First-principles data

PBEsol ΔSCF on r2SCAN+rVV10 geometries gives a Hf atom (in a molecule with no bond to the surface; bonded to 4 N) of intact adsorbed Hf(NEt2)4 on Si3N4(0001) (β phase, NH2: 6.0 nm⁻², NH: 6.0 nm⁻²) (surface coverage 0.67 nm⁻²) (remark: its lab check passed, but had no case like this; its calibration, in a metal, may not carry over; less sure for a transition metal in a compound) a Hf 4f7/2 binding energy (referenced to the vacuum level of the adsorbate-free surface, calibrated to one measured line) of 19.17 eV.

BEEF-vdW on rescaled rev-vdW-DF2 geometries predicts that substitutional Ir at a site 2.2 Å below the Ti(0001) surface (remark: the same calculation in rev-vdW-DF2 missed its lab check on pure metals; magnetic, but relaxed without spin) has a formation energy of substitutional Ir on the Ti site (referenced to the elemental solids) of -1.28 eV and an impurity segregation energy, E(this site) − E(same site type 4.5 Å deep) of 0.07 eV.

r2SCAN+rVV10//rev-vdW-DF2 predicts that the reaction Ni(dmap)* → Ni* + dmap* on Ni/Si-terminated NiSi(111) precovered with 10.4 O per nm² (1.16 nm² cell, dmap: 1-dimethylamino-2-propoxide) (remark: the same calculation in rev-vdW-DF2 missed its lab check on clean surfaces' barriers; the layer has a lower arrangement that the search missed; the surface itself rearranges; the layer rearranges into a lower form than its reference; the search may have missed a lower arrangement of the layer; may include a further rebuilding of the surface; the clean surface was searched harder than the layer; only an estimate, as no saddle converged) has an E_TS(covered) − E_TS(clean), both relative to the gas phase of -0.29 eV.

optB88-vdW//rev-vdW-DF2 gives the reaction CH2C(O)CHCHCHC* + O* → CH2C(O)CCHCHC* + OH* on the Pt(111) surface (remark: not checked against measurements) a reaction energy with each species adsorbed separately of 0.18 eV.

CCSD(T)//ωB97X-D3(BJ) gives the gas-phase conversion of Hf(OH)2Cl2 to Hf(OH)3Cl via protonolysis by H2O with release of HCl (remark: the same calculation in ωB97M-V missed its lab check on transition metals' reaction enthalpies) an enthalpy change of the reaction at 298 K of 28.0 kJ/mol.

DFT-r2SCAN gives Cl substituting for Mo at the coincidence interface of tetragonal MoSi2(110) with Ta-terminated WC-type TaN(0001) (substituting on the most compressed Mo site, one solute atom per 0.71 nm², matched at 4:9 surface cells, rotated by 0.1°, TaN strained by 2.8% and 2.5%) (remark: not checked against measurements; an idealized interface, with no sites tried inside the TaN) a ΔE_seg from a substitutional site in bulk MoSi2 (negative = attractive) of -0.42 eV.

harmonic transition-state theory on RPBE//rev-vdW-DF2 predicts that the reaction SiH3N(CH3)2* → SiH2N(CH3)2* + H* on Si-terminated NbSi2(10-12) precovered with 3.9 CH3O per nm² (1.53 nm² cell) (remark: an adsorbed state may be short-lived; the layer rearranges into a higher form than its reference, and a lower one may exist; may be too fast, as any rise to the separated fragments isn't counted) has a log10 of the forward rate constant in s⁻¹ at 200 °C of 13.0, a log10 of the forward rate constant in s⁻¹ at 300 °C of 13.1 and a log10 of the forward rate constant in s⁻¹ at 400 °C of 13.1.

LAK on r2SCAN geometries gives a Ga atom (bonded to 5 O; to 4 O without the defect; 3.34 Å from the defect) at an O vacancy (charge 0; the missing O was bonded to 1 In and 2 Ga; nearest metals In at 1.2 Å, Ga at 1.6 Å, Ga at 3.2 Å, Ga at 3.3 Å and Ga at 3.4 Å) in In-Ga-Zn oxide (amorphous, 1:4:1 metal atomic ratio) (remark: such values missed their lab check; a learned potential made the glass; includes a lasting rearrangement of the glass) a ⁷¹Ga quadrupolar coupling constant C_Q of 18.7 MHz.

DFT-PBEsol gives cubic Ni [Fm-3m] (remark: not checked against measurements) a bulk ballistic conductance per unit area along [100] at 300 K of 1.94 ×10¹⁵ S/m².

DFT-HSE06 predicts that Er on Mo's site in 2H-MoSe2 [P63/mmc] (with the pure elements as reservoirs) (remark: a hybrid suits this metal reservoir poorly; the guest's 4f shell is frozen; not checked against measurements) has a formation energy with the Fermi level at midgap of -0.05 eV, an equilibrium charge state for a mid-gap Fermi level of -1 e, a defect formation energy at the valence band maximum (q = 0) of 0.37 eV, a defect formation energy at the valence band maximum (q = -1) of 0.66 eV, a defect formation energy at the valence band maximum (q = -2) of 1.42 eV and a defect formation energy at the valence band maximum (q = -3) of 2.78 eV.

HSE06 on r2SCAN geometries predicts that AlSb (F-43m) with Ge replacing 3.12% of the Sb atoms (5.4×10²⁰ cm⁻³) (ordered neutral dopants, r2SCAN+rVV10 lattice parameters of the pristine host, spin-orbit coupling neglected) (remark: not checked against measurements) has a relative band velocity at E_F (doped/undoped, with the dopant-array band-folding correction) of 1, a retained spectral weight (unfolded band, Fermi surface) of 97 %, a site-projected band weight on Ge (Fermi surface) of 3.7 % and a pre-doping band weight on the replaced atom at E_F of 2.7 %.

HSE06 at r2SCAN's lattice gives the carbon–calcium complex (C_{O}–Ca_{Zr}) in m-ZrO2 (defect charge -2, O site with CN = 3, C1 point symmetry) a C–O bond length at the defect of 1.520 Å.